Computed values

Crystal & Space group & Case & Method & Remark & Result & observed \\
\hline
AlB$_{2}$N$_{2}$P & I$\bar{4}$m2, no. 119 & - & sX-LDA & - & theoretical band gap 1.72 eV & - \\
ordered Sc$_{0.75}$Al$_{0.25}$N & R$\bar{3}$m, no. 166 & - & AM05 & doubtful: the gap is so narrow that the bands may be crossed or inverted & theoretical smallest direct gap 1.409 eV & - \\
Ca$_{2}$AuAs & R3m, no. 160 & cell parameters taken from Ba$_{2}$AuAs & SCAN0 & - & theoretical band gap 2.25 eV & - \\
Bi$_{2}$In$_{2}$S & R$\bar{3}$m, no. 166 & - & DFT (PBEsol) & - & density 8.430 g/cm³; mean distance to the nearest neighbour 2.918 Å; lattice constant a 3.519 Å; lattice constant c 37.45 Å; mean distance from the Bi site to its 3 nearest neighbours 2.887 Å & - \\
NiAl$_{2}$ & Cmcm, no. 63 & - & DFT (PBEsol) & - & electron-phonon coupling constant λ 0.457; electrons' mean free path at 300 K 6.574 nm & - \\
hcp Pb & - & - & AM05+SOC & - & density of states within about 0.2 eV of the Fermi level 0.631 states/eV per atom; mean Fermi velocity 9.695 10⁵ m/s & - \\
CsAuMgTe$_{2}$ & Cmme, no. 67 & (010) plane strained biaxially by -3% & hybrid DFT (HSE06) & - & volume 35.6 Å³/atom & - \\
Ag$_{4}$CuAl$_{5}$ & P$\bar{6}$m2, no. 187 & - & vdW-DF-C09 & - & volume 15.9 Å³/atom & - \\
PtPd2Cd & P4/mmm & - & DFT (PBEsol) & - & lowest optical phonon at the zone centre (negative if imaginary) 119.3 cm⁻¹ & - \\
ordered GeSSe$_{0.5}$Te$_{0.5}$ & P3m1, no. 156 & - & vdW-DF3-opt1 & - & formation energy -0.18 eV/atom & - \\
Pb$_{4}$CGe$_{3}$ & P$\bar{4}$m2, no. 115 & (001) plane strained biaxially by +3% & rev-vdW-DF2 & - & density of states within about 0.2 eV of the Fermi level 0.283 states/eV per atom; energy relative to the unstrained cell 8.549 meV/atom; mean in-plane stress, positive in tension 1.447 GPa & - \\
GaAlPAs & R3m & -3% uniaxial strain along [0001] & DFT (r2SCAN) & - & energy relative to the unstrained cell 9.683 meV/atom; uniaxial stress, positive in tension -4.737 GPa & - \\
ordered Sr$_{0.5}$Ca$_{1.5}$Rh$_{3}$Mg & R3m, no. 160 & - & DFT (r2SCAN) & - & formation energy -0.38 eV/atom & - \\
SrAuSn & P6$_{3}$/mmc, no. 194 & cell parameters taken from BaAuSn & DFT (r2SCAN) & - & electrons' mean free path at 300 K 1.888 nm & - \\
ilmenite-type MgGeO$_{3}$ & R$\bar{3}$, no. 148 & - & DFT (r2SCAN) & - & lattice constant a 4.943 Å; lattice constant c 13.75 Å; density 4.964 g/cm³; mean distance to the nearest neighbour 1.894 Å; mean distance from Ge to its 6 nearest neighbours 1.906 Å & a = 4.936, c = 13.76 Å (ilmenite, high-pressure form), density 4.97 g/cm³ (ilmenite) \\
ordered Ni$_{5}$Sn$_{0.5}$Si$_{0.5}$ & C2/m, no. 12 & - & BLYP & - & net magnetic moment 0.09 μB/atom & - \\